PBE predicts that a (100) film of sodium iron arsenide (NaFeAs) (approximately 8 Å thick, indexed in the ordered unit cell, with Ga on the outermost As sites) has a near-Fermi-level density of states (DOS, window half-width ≈ 0.2 eV) of 0.763 states/eV per atom, a spin polarization near the Fermi level of -26.74 % and a maximum spin magnetic moment on a single atom of 2.323 μB.
RPBE predicts that an ordered In₀.₅Ga₀.₅As(112̄0) slab (P3m1) (8.4 Å slab) (remark: doubtful: it includes the strain energy of another functional's geometry) has a γ_surf of 0.29 J/m^2.